With r2SCAN+rVV10, we obtain for BNiTa (space group Cmcm) a density of states within about 0.2 eV of the Fermi level of 0.322 states/eV per atom. Calculations on Cr2N3Ti2 (space group I4/mmm) with r2SCAN meta-GGA yield a density of states within about 0.2 eV of the Fermi level of 0.584 states/eV per atom. With LAK, we obtain for hexagonal CW (space group P-6m2) ([11-20] axis strained uniaxially by +3%) a density of states within about 0.2 eV of the Fermi level of 0.123 states/eV per atom. Calculations on NiPdSi (space group P4/nmm) with r2SCAN meta-GGA yield a density of states within about 0.2 eV of the Fermi level of 0.131 states/eV per atom.